DFT results

[a dielectric-dependent hybrid+SOC] SrSn0.75Ti0.25O3/PbTiO3 on PbTiO3(001): valence band lineup (SrSn0.75Ti0.25O3 measured from PbTiO3) = -1.581 eV, calculated bandgap of SrSn0.75Ti0.25O3 = 5.407 eV, calculated bandgap of PbTiO3 = 2.467 eV
[r2SCAN+rVV10 with HSE06 band edges] Fm-3m LaMg3 (100) on I4/mmm Bi2O2Se (112) (remark: this method failed a lab check: a barrier's change between two metals on one substrate): barrier height ΦBp = 1.65 eV
[r2SCAN+rVV10] C2/c Ta2O5 (100) on a Pnma GeS (100) substrate: work of interfacial separation = 0.38 J m⁻², d_min (film–substrate) = 2.48 angstrom, interface dipole = 0.12 eV
[r2SCAN+rVV10] Ibam V6Si5(011) on P31c Si3N4(10-10) (remark: this method failed a lab check: work of separation): work of interfacial separation = 2.55 J m⁻²
[r2SCAN+rVV10 with HSE06 band edges] I4/mmm SrO2(001) on Fm-3m Mg2Sn(111): valence band lineup (SrO2 measured from Mg2Sn) = -3.24 eV, conduction band lineup (SrO2 measured from Mg2Sn) = 1.43 eV
[r2SCAN] In in place of Ge or Si at the interface of Si0.5Ge0.5 on Si(001), 0.84×10¹⁴ per cm² (remark: the alloy is an ordered stand-in): segregation energy from bulk Si = -0.24 eV, dopant energy at the interface relative to that in bulk Si0.5Ge0.5 = 0.08 eV
[r2SCAN+rVV10] P4_2/mnm ZnF2 (101) on a P6_3/mmc WS2 (0001) substrate: work of interfacial separation = 0.34 J m⁻², d_min (film–substrate) = 2.86 angstrom, interface dipole = 0.44 eV
[r2SCAN+rVV10] Fdd2 Ba3P4 (110) on a Fm-3m CrN (100) substrate: work of interfacial separation = 0.83 J m⁻², d_min (film–substrate) = 2.48 angstrom, interface dipole = -0.99 eV
[r2SCAN with HSE06 band edges] amorphous HfO2–crystalline Ir3Zn interface, with 4.5 interfacial O atoms per nm² (remark: a learned potential made the glass; doubtful): barrier height ΦBp = 2.362 eV
[r2SCAN] tungsten containing dissolved potassium at 700 kelvin: Gibbs free energy of grain boundary segregation = -2.588 eV, grain boundary segregation energy for the lowest-energy site = -3.403 eV, volume increase per atom of solute in solid solution = 5.230 Å3
[HSE06+SOC] InAs/Zn0.4375Cd0.5625S0.3125Te0.6875 interface, strained to GaSb (110): valence band lineup (InAs measured from Zn0.4375Cd0.5625S0.3125Te0.6875) = 0.304 eV, calculated bandgap of InAs = 0.253 eV, calculated bandgap of Zn0.4375Cd0.5625S0.3125Te0.6875 = 1.356 eV
[r2SCAN] VSn2/6H-SiC (000-1) Schottky contact: interfacial energy = 1.45 J m⁻²
[r2SCAN+rVV10] Pnma YF3 (010) on a P4_2/mnm IrO2 (100) substrate (remark: an idealized interface; this method failed its lab check): inverse areal capacitance of the interface with ions held fixed = 1.6 m²/F, interface contribution to EOT (frozen ions) = 0.6 angstrom
[r2SCAN+rVV10] I4/mmm Gd2BiO2 (103) on a P-1 Mg2V2O7 (001) substrate (remark: this method failed a lab check: work of separation): work of interfacial separation = 1.10 J m⁻²
[HSE06+SOC] Ge/GaAs0.25P0.625Sb0.125 interface, strained to GaAs (110): valence band lineup (Ge measured from GaAs0.25P0.625Sb0.125) = 0.594 eV, calculated bandgap of Ge = 0.711 eV, calculated bandgap of GaAs0.25P0.625Sb0.125 = 1.554 eV
[r2SCAN+rVV10] film of TiAl (101) on YF3 (001) (remark: this method failed a lab check: a work of adhesion's change between two substrates): work of separation (WoS) = 0.89 J m⁻², min(W_sep, 2γ_metal) = 0.89 J m⁻², Young–Dupré contact angle = 124 °